Computed values

## amorphous ZrO2 on amorphous Al2O3, Al atom (bonded to 5 O at 1.78 to 1.97 Å; 1.7 Å from the defect's centre; 3.0 Å into the amorphous Al2O3 from the interface) at an O vacancy (charge +2; 3.1 Å into the amorphous Al2O3 from the interface) in a stack
r2SCAN ΔSCF on HSE06 geometries results
remark: atoms' shifts narrowly missed their lab check; one small model of the interface; includes a wider rearrangement of the stack; atoms move off their sites; the defect has rebonded away from its first site; the frozen core made Al's shifts 12% off in test molecules
Al 2p BE shift (reference: mean peak position inside the amorphous Al₂O₃, defect absent): 0.96 eV

## Al₂O₃ on the In-terminated InAs(001) surface, Al atom (bonded to 5 O at 1.78 to 1.98 Å; 6.2 Å into the amorphous Al2O3 from the interface) in a stack
r2SCAN ΔSCF on HSE06 geometries results
remark: atoms' shifts narrowly missed their lab check; one small model of the interface; the frozen core made Al's shifts 12% off in test molecules
Al 2p core-level shift with respect to the mean binding energy in the a-Al₂O₃ interior: -0.35 eV

## wurtzite aluminum nitride, boron–vacancy complex (B_Al–Va_N), charge +3, atom: Al with 4 N at 1.82 to 2.21 Å and 2 Al at 2.64 Å, 2.6 Å from the defect
HSE06 ΔSCF on r2SCAN geometries results
remark: such values missed their lab check, which had only other elements
Al 2p core-level shift (CLS) referenced to the ideal bulk crystal: 1.71 eV

## zinc-blende AlAs [F-43m], O on As's site, charge -1, atom: Al with 1 O at 1.98 Å, 3 As at 2.62 to 2.86 Å and 1 Al at 2.75 Å, 2.0 Å from the defect
HSE06 ΔSCF on r2SCAN geometries results
remark: such values missed their lab check, which had only other elements
Al 2p core-level shift (CLS) referenced to the ideal bulk crystal: 0.12 eV